DFT results

ordered Zr0.25Hf0.75Si [Pmm2, #25] was studied in LDA, where its volumetric mass density equals 9.134 g/cm³, its ⟨dNN⟩ equals 2.698 Å, its a-axis length equals 3.833 Å, its lattice parameter b equals 7.609 Å, its c-axis lattice parameter equals 4.606 Å and its Hf-site bond distance averaged over the first neighbor shell equals 2.885 Å.
AuInSn [Amm2, #38] was studied in r2SCAN, where its a-axis length equals 4.717 Å, its lattice parameter b equals 9.285 Å, its c-axis lattice parameter equals 13.39 Å, its volumetric mass density equals 9.749 g/cm³, its ⟨dNN⟩ equals 2.852 Å and its shortest Au–neighbor distance in the first coordination shell equals 2.838 Å.
Within r2SCAN, YBiAl2O6 [I-42m] (remark: doubtful) is found to have a mh* (harmonic average over directions) of 1.605 m0.
Within PBEsol, Sr2ZrRuO6 [I4/m, #87] (remark: doubtful) is found to have a maximum site-projected spin moment of 1.061 μB.